Computed values

r²SCAN+rVV10 shifted to the HSE06 gap predicts that K8O3Br2 [C2/m] has a refractive index in the long-wavelength limit of 1.61, a high-frequency dielectric constant ε∞ of 2.60, a real part of the complex refractive index at 589 nm of 1.73, a static electronic birefringence of 0.020, a Δn(589 nm) of 0.020 and an energy at which direct absorption first reaches 1 per micrometre of 2.27 eV. DFT-r2SCAN predicts that the Sr-Zn-Ga compound Sr2Zn3Ga5 [Ibam] has an ε′(633 nm) of -3.5 and an imaginary part of the relative permittivity at 633 nm of 21.